## non-crystalline SiO₂ with 4.1 surface OH groups per square nanometer, reaction AlH3(NMe3) → AlH3* + NMe3 (AlH3(NMe3) = trihydrido(trimethylamine)aluminium) at a full inhibitor layer of (dimethylamino)trimethylsilane (bound by SiMe3(NMe2) + H* → SiC3H9* + C2H7N; 2.8 per nm²), less one molecule per cell,, 1.45 nm² supercell
rev-vdW-DF2//r2SCAN+rVV10 results
remark: not checked against measurements; from a constrained structure, not a true saddle; one patch of a glass that a learned potential made; the products lie above the transition state; the slab has a lower form
ΔE‡ relative to the separated reactants: -0.08 eV
ΔETS, inhibited minus uninhibited surface, each at its best site: 0.16 eV